amorphous Al$_2$O$_3$ surface with an OH density of 7.2 nm⁻², reaction WOCl4 → WOCl3* + Cl* (with one of the surface's O pulled off it and onto the W in the product's settled form), 10 Pa gas pressure, 1.11 nm² cell
functional: transition-state theory on rev-vdW-DF2//r2SCAN+rVV10
remark: this method missed its lab check on sticking probabilities; a higher saddle may lie on the way; includes a surface proton's move; one patch of a glass that a learned potential made; other bonds change too; the slab has a lower form; with estimated vibrations
log10 of the rate constant from the adsorbed state in s⁻¹ at 250 °C: 6.6

a-InGaZnO (In:Ga:Zn = 1:1:4), O atom (bonded to 1 Ga and 2 Zn; 3.23 Å from the defect) at an O vacancy (charge 0; the missing O was bonded to 4 Zn; nearest metals Zn at 1.7 Å, Zn at 1.8 Å, Zn at 2.0 Å, Zn at 2.1 Å and Zn at 2.8 Å)
functional: HSE06 on r2SCAN geometries
remark: such values missed their lab check; a learned potential made the glass
¹⁷O quadrupole coupling C_Q (eQV_zz/h): 4.13 MHz

solid Co(C10H20N3S2)3 (C10H20N3S2 has SMILES CCN(CC)C(=S)N=C([S-])N(CC)CC), molecular crystal in the P21/c structure, primitive cell of 4 formula units
functional: rev-vdW-DF2
mean distance between bonded cobalt and sulfur atoms: 2.248 Å
shortest non-bonded S...H distance between molecules: 2.63 Å
intermolecular d$_{min}$(H···H): 2.12 Å
shortest non-bonded C...H distance between molecules: 2.77 Å

adsorbed layer of O atoms on Al-terminated Al$_3$Ti(110), lateral cell area: 1.4 nm²
functional: rev-vdW-DF2
remark: lies above a mixture of thinner and denser layers in rev-vdW-DF2
electron work function at a surface coverage of 2.1 nm⁻²: 4.21 eV
average QTAIM (Bader) charge per adsorbate at 2.1 nm⁻²: -1.65 e
electron work function at a surface coverage of 4.3 nm⁻²: 4.50 eV
electron work function at a surface coverage of 6.4 nm⁻²: 4.62 eV

Pca21-phase HfO$_2$ in which Ce fills adjacent cation planes normal to a in turn, on 12.5% of the cation sites, polarization flipped uniformly in a stress-free Hf$_{28}$Ce$_4$O$_{64}$ cell, Pbcm route with oxygen moving to the other side of the cation planes
functional: r²SCAN
remark: not checked against measurements
ferroelectric switching barrier: 169.7 meV per formula unit
energy of the switched state referenced to the as-built state, dopants staying on the same sites: 0.0 meV per formula unit
half the switched polarization along c: 70.3 μC/cm2

reaction ScCp2* + Al(CH3)2Cl2* → Sc(CH3)Cp2* + Al(CH3)Cl2* on Al/Sc-terminated Al3Sc(111)
functional: rev-vdW-DF2
remark: this method puts whole depositions too far uphill
Δ$_r$E for separately adsorbed species: -0.09 eV

the reaction H2* → 2 H* on Mo(110) precovered with 1.1 C6H6 per nm², 1.75 nm² cell
functional: rev-vdW-DF2
remark: this method missed its lab check on clean surfaces' barriers; the clean surface's cell may differ in width
ΔE$_a$,app (covered − clean), with gas-phase reference states: 0.02 eV

elemental tantalum (Im$\bar{3}$m, no. 229), Vac$_\text{Ta}$–Mo$_\text{Ta}$, at the energy minimum of the migration path
functional: r²SCAN
remark: the same calculation in PBEsol missed its lab check
relaxation volume: -10.8 Å^3